Q: What does r2SCAN give for ScNa3F2Cl4 in I4/mmm?
A: The E_form is -2.53 eV atom⁻¹.

Task: estimate the PBEsol result for KTiO3 in P4mm.
Answer: mean density of states in a window of roughly ±0.2 eV centred on E_F 0.519 states/eV per atom